formula; symmetry; functional; result
HfNb2Mo; F-43m; r2SCAN meta-GGA; "shear modulus 33 GPa; tensile modulus 94 GPa"
YFe2Si2; I4/mmm, no. 139; DFT (PBEsol); mean atomic volume 14.5 Å^3/atom